Within GGA-PBEsol, Pt2Pd5 in C2/m, monoclinic is found to have a DOS near E_F (about ±0.4 eV) of 1.637 states/eV per atom.

Within optB86b-vdW, the Mg(Ni) defect in B2 nickel monoaluminide in Pm-3m, cubic (1 in 16) is found to have a DOS near E_F (about ±0.4 eV) of 0.407 states/eV per atom.

Within HSE, the V(La)^0 defect (next to 3 Bi and 3 Te) in La6Bi3SbTe2 in C2/m, monoclinic (36-atom cell) is found to have a DOS near E_F (about ±0.4 eV) of 0.215 states/eV per atom.

Within r²SCAN, the Pt(Si) defect in Heusler-type trimanganese silicide (1 in 8) (remark: doubtful: the cells may be in different spin or electronic states, so their differences needn't come from the stated change) is found to have a DOS near E_F (about ±0.4 eV) of 0.734 states/eV per atom, a spin polarisation near the Fermi level of -47.76 %, a cell spin magnetic moment of 25.52 μB and a maximum local spin moment of 3.319 μB.

Within r²SCAN, the Pd(Zr)^0 defect (12-fold site) in Zr6PdTe2 in P31m, trigonal (27-atom cell) is found to have a DOS near E_F (about ±0.4 eV) of 0.662 states/eV per atom.

Sr2IrPtSn4 in Amm2, orthorhombic was studied in BLYP, where its DOS near E_F (about ±0.4 eV) equals 0.458 states/eV per atom.

Within rev-vdW-DF2, SnNi2SeS2 in C2/m, monoclinic is found to have a DOS near E_F (about ±0.4 eV) of 0.538 states/eV per atom.

Within r²SCAN+D3(BJ), the Mg(Cu) defect (site 1 of 2) in Cu2ZnSnO4 in Pmm2, orthorhombic (1 in 8) (remark: doubtful: the cells may differ in a second way, such as a distortion that only some of them made, so their differences needn't come from the stated change) is found to have a DOS near E_F (about ±0.4 eV) of 0.102 states/eV per atom.

Within optB88-vdW, the P(Te) defect (3-fold site) in Sn2Te3 in R-3m, rhombohedral (1 in 21) (remark: doubtful) is found to have a DOS near E_F (about ±0.4 eV) of 0.472 states/eV per atom.

A neutral H interstitial in Mg8Rh2Au in P-1 (33-atom cell) was studied in BEEF-vdW, where its DOS near E_F (about ±0.4 eV) equals 0.345 states/eV per atom.

Within OFR2, the V(Ba)^0 defect in EuGe2-type barium disilicide (27-atom cell) is found to have a DOS near E_F (about ±0.4 eV) of 0.379 states/eV per atom.

Within GGA-PBEsol, the v(V)^0 defect in V2CS in R-3m, rhombohedral (28-atom cell) is found to have a DOS near E_F (about ±0.4 eV) of 0.625 states/eV per atom.